Computed values

crystal  theory  cell parameter a [Å]  lattice constant c [Å]  ρ_calc [g/cc]  ⟨d_NN⟩ [Å]
CuPt-ordered In0.5Al0.5P  DFT-PBEsol  4.009  19.66  3.709  2.407